1. a-In–Ga–Zn–O with cation ratio In:Ga:Zn = 1:4:1, H atom (neighbours Ga at 1.66 Å (which has 3 O), Ga at 1.84 Å (4 O); nearest O at 2.69 and 2.72 Å) at an O vacancy holding one H (charge 0; as H on metal; the missing O was bonded to 1 In and 2 Ga; nearest metals Ga at 1.7 Å, Ga at 2.1 Å, In at 3.0 Å, Ga at 3.2 Å and Ga at 3.3 Å): HSE06 on r2SCAN geometries (remark: not checked against measurements; a learned potential made the glass; it may ionize in a larger cell; this form is never the stable one in HSE06) A_iso(¹H) 7.4 MHz, ¹H hyperfine coupling tensor principal component (smallest in magnitude) 5.3 MHz, intermediate-magnitude principal value of the ¹H hyperfine tensor 5.8 MHz, ¹H hyperfine coupling tensor principal component (largest in magnitude) 11.2 MHz